Relaxed structures from a DFT study of O on Sb's site at the Ga core of the 30° Shockley partial in GaSb (F-43m)

They can include metastable forms and reference structures, such as a clean host or a free molecule. Learned potentials proposed many of the starting structures, and made any amorphous part.

The defect in the perfect supercell (Ga288OSb287, charge -1), relaxed in r2SCAN:
576
Lattice="22.5373 -21.2484 0 22.5373 21.2484 0 0 0 17.3492" pbc="T T T"
Sb 22.533 -18.594 0
Ga 25.039 -17.698 -0.001
Sb 17.527 -15.058 0.001
Sb 25.051 -15.043 0
Ga 20.031 -14.168 0.002
Ga 27.556 -14.141 -0.002
Sb 12.521 -11.51 0.002
Sb 20.035 -11.51 0.004
Sb 27.575 -11.49 0
Ga 15.025 -10.623 0.003
Ga 22.542 -10.624 0.005
Sb 15.025 -7.966 0.003
Sb 22.549 -7.968 0.007
Ga 10.014 -7.078 0.002
Ga 17.531 -7.08 0.005
Ga 25.06 -7.088 0.011
Sb 10.014 -4.421 0.002
Sb 17.529 -4.423 0.004
Sb 25.052 -4.431 0.012
Ga 27.564 -3.556 0.012
Ga 5.001 -3.533 0
Ga 12.518 -3.533 0.002
Ga 20.037 -3.542 0.007
Sb 5.006 -0.874 0
Sb 12.518 -0.875 0.001
Sb 20.035 -0.886 0.004
Sb 27.552 -0.897 0.011
Sb 35.048 -0.923 0
Ga 7.51 0.02 -0.001
Ga 15.022 0.014 0.001
Ga 22.542 -0.003 0.007
Ga 30.06 -0.018 0.01
Sb 30.052 2.642 0.006
Sb 37.556 2.638 0
Sb 7.516 2.68 -0.001
Sb 22.54 2.654 0.002
Ga 25.045 3.537 0.005
Ga 32.554 3.534 0.004
Ga 40.057 3.531 0
Sb 25.043 6.195 0
Sb 32.554 6.192 0.003
Ga 27.548 7.079 0.002
Ga 35.057 7.08 0.002
Sb 27.545 9.737 -0.001
Ga 30.049 10.624 0.001
Sb 30.046 13.282 0.001
Ga 25.028 14.167 -0.001
Sb 25.034 16.825 -0.001
Sb 30.158 -7.904 0.057
Sb 32.529 -4.554 0.056
Ga 33.805 -10.539 2.147
Sb 33.714 -7.904 2.113
Ga 36.229 -7.112 2.146
Ga 13.758 3.6 2.142
Sb 13.744 6.27 2.115
Sb 16.265 9.747 2.148
Sb 18.704 13.283 2.115
Ga 21.226 14.161 2.141
Ga 21.28 -17.707 2.169
Sb 21.287 -15.051 2.17
Sb 28.801 -15.037 2.168
Ga 16.276 -14.168 2.17
Ga 23.793 -14.161 2.169
Sb 16.278 -11.51 2.171
Sb 23.799 -11.506 2.171
Sb 31.311 -11.48 2.153
Ga 11.269 -10.623 2.171
Ga 18.783 -10.623 2.172
Ga 26.306 -10.616 2.167
Sb 11.268 -7.965 2.171
Sb 18.785 -7.966 2.174
Sb 26.301 -7.964 2.188
Ga 13.774 -7.079 2.173
Ga 21.293 -7.085 2.176
Ga 28.813 -7.086 2.178
Sb 6.255 -4.421 2.168
Sb 13.771 -4.421 2.171
Sb 21.29 -4.428 2.176
Sb 28.799 -4.429 2.195
Sb 36.285 -4.447 2.153
Ga 31.309 -3.558 2.178
Ga 38.78 -3.555 2.166
Ga 8.76 -3.53 2.168
Ga 16.277 -3.536 2.173
Ga 23.798 -3.547 2.179
Sb 1.241 -0.886 2.166
Sb 8.761 -0.872 2.167
Sb 16.276 -0.878 2.168
Sb 23.794 -0.89 2.177
Sb 31.299 -0.897 2.187
Sb 38.802 -0.896 2.167
Ga 3.746 0.005 2.168
Ga 11.265 0.02 2.166
Ga 18.784 0.001 2.171
Ga 26.301 -0.008 2.179
Ga 33.802 -0.017 2.166
Ga 41.304 -0.007 2.168
Sb 26.297 2.65 2.175
Sb 33.806 2.643 2.171
Sb 3.753 2.662 2.168
Sb 11.265 2.68 2.162
Sb 18.782 2.658 2.165
Sb 41.314 2.651 2.169
Ga 21.288 3.54 2.17
Ga 28.802 3.533 2.175
Ga 36.307 3.533 2.168
Ga 6.257 3.557 2.169
Sb 21.286 6.196 2.163
Sb 28.799 6.191 2.172
Sb 36.31 6.192 2.17
Ga 8.763 7.119 2.167
Ga 16.266 7.096 2.152
Ga 23.79 7.081 2.168
Ga 31.303 7.08 2.171
Sb 23.787 9.738 2.163
Sb 31.302 9.738 2.17
Ga 18.765 10.63 2.152
Ga 26.292 10.622 2.168
Sb 26.287 13.28 2.165
Ga 28.791 14.17 2.168
Sb 21.262 16.817 2.16
Ga 23.77 17.705 2.164
Sb 22.534 -18.592 4.338
Ga 25.038 -17.702 4.338
Sb 17.529 -15.052 4.339
Sb 25.043 -15.047 4.339
Ga 20.034 -14.165 4.339
Ga 27.547 -14.156 4.338
Sb 12.522 -11.51 4.34
Sb 20.037 -11.508 4.341
Sb 27.552 -11.502 4.34
Ga 15.026 -10.622 4.341
Ga 22.544 -10.624 4.341
Ga 30.059 -10.613 4.329
Sb 15.029 -7.965 4.343
Ga 10.012 -7.078 4.339
Ga 17.537 -7.079 4.346
Ga 32.558 -7.087 4.347
Sb 10.012 -4.42 4.338
Sb 17.531 -4.421 4.343
Sb 40.052 -4.431 4.329
Ga 35.05 -3.555 4.328
Ga 4.997 -3.538 4.335
Ga 12.517 -3.531 4.338
Ga 20.04 -3.543 4.346
Sb 5.001 -0.881 4.336
Sb 12.516 -0.873 4.335
Sb 20.037 -0.887 4.342
Sb 35.053 -0.896 4.339
Sb 42.562 -0.888 4.336
Ga 7.505 0.009 4.337
Ga 15.018 0.023 4.327
Ga 22.544 -0.005 4.347
Ga 37.554 -0.007 4.337
Ga 45.065 0 4.337
Sb 7.509 2.665 4.336
Sb 15.013 2.685 4.313
Sb 22.54 2.652 4.34
Sb 37.56 2.651 4.339
Ga 17.526 3.547 4.33
Ga 25.047 3.535 4.344
Ga 32.556 3.533 4.34
Ga 40.063 3.539 4.338
Ga 10.012 3.558 4.334
Sb 10.014 6.212 4.33
Sb 17.523 6.201 4.319
Sb 25.043 6.193 4.339
Sb 32.555 6.192 4.34
Ga 12.516 7.107 4.318
Ga 20.027 7.086 4.326
Ga 27.549 7.074 4.343
Ga 35.059 7.081 4.339
Sb 20.027 9.742 4.319
Sb 27.546 9.734 4.338
Sb 12.511 9.757 4.298
Ga 15.016 10.629 4.32
Ga 22.53 10.625 4.328
Ga 30.048 10.624 4.338
Sb 15.004 13.281 4.298
Sb 22.506 13.281 4.312
Sb 30.044 13.282 4.338
Ga 17.504 14.161 4.317
Ga 25.017 14.165 4.325
Sb 25.029 16.822 4.333
Ga 20.016 17.703 4.333
Sb 22.539 -7.968 4.351
Sb 30.05 -7.96 4.363
Ga 25.046 -7.086 4.354
Sb 25.044 -4.429 4.355
Sb 32.545 -4.431 4.363
Ga 27.549 -3.545 4.355
Sb 27.549 -0.889 4.354
Ga 30.054 -0.005 4.353
Sb 30.051 2.652 4.35
Ga 21.282 -17.706 6.507
Sb 21.286 -15.049 6.509
Sb 28.799 -15.044 6.506
Ga 16.278 -14.166 6.509
Ga 23.791 -14.162 6.509
Sb 16.28 -11.508 6.51
Sb 23.796 -11.507 6.512
Sb 31.304 -11.502 6.502
Ga 11.268 -10.623 6.508
Ga 18.785 -10.621 6.511
Ga 26.303 -10.622 6.512
Sb 11.265 -7.965 6.508
Sb 18.791 -7.964 6.519
Sb 26.3 -7.967 6.527
Sb 33.804 -7.968 6.528
Ga 13.771 -7.077 6.509
Ga 21.302 -7.084 6.528
Ga 28.806 -7.088 6.536
Ga 36.305 -7.089 6.478
Sb 6.25 -4.424 6.505
Sb 13.769 -4.419 6.508
Sb 21.291 -4.428 6.519
Sb 28.803 -4.432 6.527
Sb 36.303 -4.433 6.501
Ga 8.756 -3.536 6.506
Ga 16.274 -3.528 6.508
Ga 23.8 -3.548 6.526
Ga 31.309 -3.549 6.536
Ga 38.805 -3.548 6.502
Sb 1.246 -0.884 6.506
Sb 8.758 -0.879 6.506
Sb 16.27 -0.868 6.502
Sb 23.796 -0.891 6.52
Sb 31.303 -0.894 6.527
Sb 38.808 -0.891 6.506
Ga 3.749 0.004 6.506
Ga 11.263 0.01 6.505
Ga 18.781 0.001 6.507
Ga 26.303 -0.008 6.525
Ga 33.807 -0.011 6.511
Ga 41.31 -0.003 6.506
Sb 26.298 2.649 6.517
Sb 33.806 2.648 6.511
Sb 3.753 2.66 6.507
Sb 11.264 2.665 6.502
Sb 18.779 2.657 6.499
Sb 41.316 2.655 6.507
Ga 13.77 3.55 6.495
Ga 21.285 3.542 6.505
Ga 28.806 3.525 6.527
Ga 36.309 3.537 6.508
Ga 6.257 3.55 6.506
Sb 13.771 6.202 6.483
Sb 21.282 6.198 6.497
Sb 28.801 6.186 6.516
Sb 36.311 6.195 6.509
Ga 8.766 7.094 6.502
Ga 16.276 7.083 6.491
Ga 23.787 7.082 6.504
Ga 31.303 7.078 6.51
Sb 16.279 9.736 6.48
Sb 23.787 9.74 6.497
Sb 31.301 9.737 6.508
Ga 11.272 10.63 6.478
Ga 18.78 10.623 6.491
Ga 26.29 10.624 6.503
Sb 18.776 13.279 6.482
Sb 26.275 13.281 6.498
Ga 21.276 14.164 6.494
Ga 28.782 14.168 6.503
Sb 21.276 16.82 6.501
Ga 23.779 17.708 6.504
Sb 12.531 9.728 8.632
Ga 15.032 10.619 8.648
Sb 15.038 13.273 8.631
Sb 22.535 -18.591 8.677
Ga 25.039 -17.702 8.677
Sb 17.531 -15.051 8.678
Sb 25.044 -15.047 8.678
Ga 20.036 -14.163 8.679
Ga 27.549 -14.158 8.677
Sb 12.52 -11.511 8.677
Sb 20.039 -11.506 8.681
Sb 27.555 -11.504 8.682
Ga 15.025 -10.623 8.678
Ga 22.547 -10.621 8.684
Ga 30.064 -10.625 8.682
Sb 15.023 -7.965 8.679
Sb 22.569 -7.965 8.699
Sb 30.064 -7.971 8.709
Ga 10.009 -7.078 8.675
Ga 17.529 -7.077 8.681
Ga 25.09 -7.089 8.72
Ga 32.564 -7.09 8.713
Sb 10.01 -4.421 8.676
Sb 17.527 -4.419 8.678
Sb 25.057 -4.432 8.698
Sb 32.561 -4.44 8.709
Sb 40.06 -4.43 8.67
Ga 27.567 -3.558 8.705
Ga 35.064 -3.556 8.681
Ga 4.998 -3.538 8.676
Ga 12.515 -3.532 8.677
Ga 20.035 -3.541 8.684
Sb 5.001 -0.882 8.676
Sb 12.515 -0.875 8.677
Sb 20.032 -0.884 8.679
Sb 27.556 -0.9 8.697
Sb 35.057 -0.897 8.681
Sb 42.565 -0.887 8.675
Ga 7.506 0.007 8.676
Ga 15.02 0.013 8.676
Ga 22.54 -0.002 8.683
Ga 30.072 -0.045 8.72
Ga 37.558 -0.007 8.677
Ga 45.068 0.001 8.675
Sb 30.058 2.624 8.698
Sb 7.509 2.663 8.675
Sb 15.018 2.67 8.672
Sb 22.537 2.655 8.676
Sb 37.561 2.651 8.678
Ga 17.529 3.54 8.669
Ga 25.043 3.539 8.682
Ga 32.555 3.53 8.682
Ga 40.064 3.54 8.677
Ga 10.014 3.551 8.673
Sb 10.016 6.205 8.671
Sb 17.53 6.193 8.66
Sb 25.04 6.196 8.675
Sb 32.553 6.19 8.679
Ga 12.524 7.08 8.656
Ga 20.033 7.082 8.668
Ga 27.546 7.081 8.679
Ga 35.057 7.078 8.678
Sb 20.037 9.738 8.659
Sb 27.543 9.739 8.674
Ga 22.538 10.624 8.667
Ga 30.047 10.625 8.675
Sb 22.522 13.281 8.67
Sb 30.04 13.283 8.673
Ga 17.532 14.162 8.655
Ga 25.027 14.166 8.674
Sb 25.03 16.823 8.675
Ga 20.024 17.705 8.672
Ga 21.283 -17.705 10.846
Sb 21.291 -15.048 10.848
Sb 28.802 -15.041 10.846
Ga 16.275 -14.169 10.847
Ga 23.797 -14.159 10.849
Sb 16.277 -11.511 10.847
Ga 11.267 -10.623 10.845
Ga 18.782 -10.623 10.848
Sb 11.263 -7.965 10.845
Sb 18.785 -7.965 10.849
Ga 13.769 -7.078 10.847
Ga 36.331 -7.108 10.798
Sb 6.254 -4.421 10.845
Sb 13.769 -4.421 10.846
Ga 38.799 -3.553 10.839
Ga 8.758 -3.532 10.846
Ga 16.274 -3.534 10.848
Sb 1.243 -0.885 10.846
Sb 8.76 -0.875 10.846
Sb 16.273 -0.876 10.845
Sb 38.808 -0.895 10.845
Ga 3.748 0.005 10.845
Ga 11.264 0.016 10.847
Ga 18.781 0.002 10.847
Ga 41.309 -0.005 10.844
Sb 3.754 2.661 10.846
Sb 11.265 2.674 10.847
Sb 18.78 2.658 10.842
Sb 41.316 2.653 10.846
Ga 21.285 3.541 10.845
Ga 36.306 3.529 10.849
Ga 6.259 3.553 10.844
Ga 13.768 3.564 10.844
Sb 13.768 6.222 10.841
Sb 21.285 6.197 10.839
Sb 28.798 6.19 10.847
Sb 36.309 6.189 10.847
Ga 8.769 7.101 10.839
Ga 16.281 7.076 10.828
Ga 23.789 7.083 10.843
Ga 31.301 7.08 10.846
Sb 16.295 9.726 10.808
Sb 23.787 9.739 10.84
Sb 31.3 9.738 10.844
Ga 11.298 10.612 10.799
Ga 18.788 10.622 10.828
Ga 26.291 10.625 10.843
Sb 18.757 13.276 10.84
Sb 26.284 13.282 10.843
Ga 21.263 14.163 10.843
Ga 28.789 14.169 10.844
Sb 21.268 16.819 10.845
Ga 23.774 17.707 10.845
Sb 23.803 -11.502 10.851
Sb 31.316 -11.497 10.851
Ga 26.311 -10.617 10.856
Sb 26.372 -7.964 10.894
Sb 33.841 -7.994 10.867
Ga 21.295 -7.084 10.856
Ga 28.918 -7.095 10.942
Sb 21.29 -4.427 10.853
Sb 28.821 -4.445 10.883
Sb 36.303 -4.446 10.85
Ga 31.353 -3.653 10.942
Ga 23.799 -3.546 10.861
Sb 31.324 -0.964 10.894
Sb 23.793 -0.889 10.853
Ga 26.3 -0.009 10.86
Ga 33.804 -0.022 10.855
Sb 26.296 2.65 10.85
Sb 33.804 2.639 10.85
Ga 28.802 3.531 10.854
Sb 22.535 -18.592 13.015
Ga 25.041 -17.699 13.016
Sb 17.528 -15.057 13.015
Sb 25.051 -15.044 13.018
Ga 20.032 -14.167 13.015
Ga 27.557 -14.15 13.019
Sb 12.52 -11.511 13.014
Sb 20.036 -11.509 13.016
Sb 27.561 -11.499 13.022
Ga 15.024 -10.623 13.015
Ga 22.543 -10.623 13.019
Ga 30.064 -10.607 13.03
Sb 15.024 -7.966 13.015
Sb 22.553 -7.968 13.022
Ga 10.011 -7.078 13.014
Ga 17.53 -7.08 13.017
Ga 25.066 -7.089 13.035
Sb 10.012 -4.421 13.014
Sb 17.528 -4.422 13.016
Sb 25.053 -4.431 13.028
Sb 40.038 -4.44 13.014
Ga 27.564 -3.556 13.049
Ga 35.046 -3.563 13.029
Ga 5.001 -3.534 13.014
Ga 12.517 -3.533 13.015
Ga 20.036 -3.541 13.02
Sb 5.005 -0.876 13.014
Sb 12.517 -0.875 13.014
Sb 20.034 -0.885 13.016
Sb 27.552 -0.898 13.028
Sb 35.052 -0.907 13.021
Sb 42.557 -0.893 13.015
Ga 7.509 0.016 13.015
Ga 15.021 0.015 13.014
Ga 22.54 -0.002 13.02
Ga 30.062 -0.024 13.034
Ga 37.551 -0.021 13.018
Ga 45.063 0 13.015
Sb 30.053 2.637 13.021
Sb 37.558 2.64 13.017
Sb 7.513 2.675 13.015
Sb 15.02 2.673 13.012
Sb 22.538 2.654 13.014
Ga 17.529 3.546 13.01
Ga 25.044 3.538 13.017
Ga 32.554 3.532 13.017
Ga 40.059 3.533 13.015
Ga 10.014 3.569 13.017
Sb 10.018 6.23 13.015
Sb 17.528 6.201 13.005
Sb 25.042 6.195 13.012
Sb 32.553 6.191 13.014
Ga 12.515 7.12 13.016
Ga 20.032 7.084 13.007
Ga 27.547 7.079 13.015
Ga 35.057 7.079 13.014
Sb 20.03 9.739 13.004
Sb 27.544 9.737 13.012
Sb 12.531 9.783 12.986
Ga 15.042 10.612 12.961
Ga 22.533 10.624 13.009
Ga 30.048 10.625 13.013
Sb 14.988 13.255 12.985
Sb 22.521 13.281 13.011
Sb 30.044 13.283 13.013
Ga 17.493 14.159 13.015
Ga 25.027 14.167 13.013
Sb 25.033 16.825 13.013
Ga 20.008 17.7 13.016
Sb 30.233 -7.972 13.13
Sb 32.618 -4.6 13.131
Ga 32.91 -7.336 13.292
O 34.228 -8.266 14.458
Ga 33.903 -10.148 15.013
Ga 35.895 -7.333 15.012
Ga 21.267 -17.723 15.182
Sb 21.28 -15.061 15.183
Sb 28.851 -14.977 15.183
Ga 16.275 -14.168 15.183
Ga 23.787 -14.167 15.184
Sb 16.277 -11.51 15.183
Sb 23.795 -11.511 15.186
Sb 31.419 -11.33 15.181
Ga 11.268 -10.623 15.182
Ga 18.782 -10.623 15.184
Ga 26.301 -10.619 15.191
Sb 11.266 -7.965 15.182
Sb 18.785 -7.966 15.185
Sb 26.329 -7.966 15.195
Ga 13.771 -7.079 15.184
Ga 21.294 -7.084 15.189
Sb 36.18 -4.598 15.18
Sb 6.255 -4.422 15.182
Sb 13.771 -4.421 15.183
Sb 21.29 -4.428 15.188
Sb 28.825 -4.449 15.203
Ga 38.708 -3.652 15.181
Ga 8.76 -3.533 15.182
Ga 16.276 -3.534 15.185
Ga 23.797 -3.547 15.194
Sb 38.763 -0.963 15.182
Sb 1.253 -0.875 15.182
Sb 8.761 -0.875 15.182
Sb 16.274 -0.876 15.182
Sb 23.794 -0.89 15.189
Sb 31.309 -0.924 15.195
Ga 3.76 0.024 15.182
Ga 11.266 0.015 15.182
Ga 18.782 0.002 15.184
Ga 26.301 -0.008 15.193
Ga 33.801 -0.016 15.19
Ga 41.271 -0.045 15.181
Sb 33.804 2.644 15.185
Sb 41.298 2.624 15.182
Sb 3.775 2.687 15.182
Sb 11.267 2.673 15.18
Sb 18.781 2.658 15.179
Sb 26.296 2.65 15.186
Ga 21.287 3.541 15.182
Ga 28.802 3.532 15.187
Ga 36.306 3.533 15.183
Ga 6.284 3.601 15.182
Ga 13.767 3.568 15.181
Sb 13.767 6.229 15.176
Sb 21.285 6.198 15.177
Sb 28.799 6.19 15.183
Sb 36.309 6.191 15.183
Ga 16.277 7.099 15.17
Ga 23.789 7.081 15.18
Ga 31.302 7.079 15.183
Ga 8.832 7.22 15.182
Sb 16.263 9.75 15.164
Sb 23.787 9.738 15.177
Sb 31.301 9.738 15.181
Ga 18.767 10.621 15.169
Ga 26.291 10.624 15.18
Sb 18.752 13.277 15.175
Sb 26.285 13.281 15.18
Ga 21.261 14.166 15.18
Ga 28.79 14.169 15.182
Sb 21.274 16.822 15.179
Ga 23.78 17.714 15.181
Ga 28.855 -7.115 15.253
Ga 31.348 -3.589 15.253
Ga 32.8 -7.26 16.945
Sb 12.464 9.918 17.242
Sb 14.838 13.274 17.242
Ga 30.065 -10.539 17.344
Sb 40.026 -4.444 17.343
Ga 34.981 -3.587 17.343
Sb 42.552 -0.897 17.347
Ga 37.541 -0.023 17.347
Ga 45.059 -0.003 17.347
Sb 15.021 2.673 17.345
Ga 17.529 3.549 17.346
Ga 10.018 3.578 17.343
Sb 10.018 6.242 17.344
Sb 17.526 6.204 17.339
Ga 20.031 7.085 17.345
Ga 12.484 7.219 17.286
Sb 20.026 9.74 17.339
Ga 15.004 10.639 17.338
Ga 22.53 10.623 17.344
Sb 22.521 13.28 17.343
Ga 17.389 14.154 17.286
Ga 20.001 17.694 17.341
